DFT results

Task: estimate the PBEsol result for neutral gold on the nickel site (Au_Ni) in Ni2AuAgSn4 [C2/m] (supercell of 32 atoms).
Answer: DOS near E_F (about ±0.4 eV) 0.413 states/eV per atom

Task: estimate the HSE06 result for IrRh2Al8 [P1].
Answer: DOS near E_F (about ±0.4 eV) 0.265 states/eV per atom

Q: What does r2SCAN+D3(BJ)-ATM give for the (010) surface of ZrTiTe3 [P2_1/m] (film thickness 5.7 Å)?
A: The surface energy σ is 0.76 J/m².

Q: What does MVS give for the (110) surface of MgSc4Al5 [P4/mmm] (film thickness 8.9 Å)?
A: The DOS near E_F (about ±0.2 eV) is 0.575 states/eV per atom.

Task: estimate the HSE06 result for Cd2HgTe3 [Pmn2_1].
Answer: volume 35.3 Å3/atom

Task: estimate the LDA result for a neutral zinc-site vacancy (V_Zn) in RhPt2Zn4 [I4/mmm] (supercell of 28 atoms).
Answer: DOS near E_F (about ±0.4 eV) 0.276 states/eV per atom

Task: estimate the HSE06+D3 result for a sheet of Cu2SnBr6 [R-3] (3 layers).
Answer: electron affinity (EA) 5.09 eV

Q: What does PBEsol give for Ga3PAs2 [Cmc2_1]?
A: The formation enthalpy is -0.33 eV per atom.

Task: estimate the PBEsol result for the (001) surface of MgHf5Ir6 [Immm] (19.6 Å film).
Answer: WF 4.49 eV

Task: estimate the PBEsol result for a substitutional molybdenum impurity at the hafnium site (Mo_Hf) in Hf2PdCu [P4/mmm] (site fraction 1/16).
Answer: DOS near E_F (about ±0.4 eV) 0.824 states/eV per atom

Task: estimate the vdW-DF-C09 result for Hf4TiMoSi4 [P4/m] (remark: doubtful: it includes the strain energy of another functional's geometry).
Answer: formation enthalpy -0.83 eV per atom

Task: estimate the PBEsol+SOC result for B2 RhIn.
Answer: DOS near E_F (about ±0.4 eV) 0.512 states/eV per atom

Task: estimate the r2SCAN result for the (010) surface of AuCuNi3Sn2 [Cm] (film thickness 9.8 Å).
Answer: DOS near E_F (about ±0.2 eV) 0.640 states/eV per atom

Task: estimate the PBEsol+DMFT result for a substitutional hafnium impurity at the niobium site (Hf_Nb) in CrTa2NbC4 [R3m] (site fraction 1/4).
Answer: maximum long-time d-shell magnetic moment in the paramagnetic phase 1.577 Bohr magnetons and largest equal-time local magnetic moment of any d shell 2.375 Bohr magnetons

Q: What does HSE06 give for the (010) surface of RuB [Immm] (film thickness 9.8 Å) (remark: doubtful: it includes the strain energy of another functional's geometry)?
A: The surface energy σ is 3.42 J/m².

Task: estimate the vdW-DF3-opt1 result for a substitutional lead impurity at the indium site (Pb_In) (site 2 of 4) in In4Ga2AsSb5 [P3m1] (site fraction 1/12) (remark: doubtful).
Answer: ΔE_sub 0.83 eV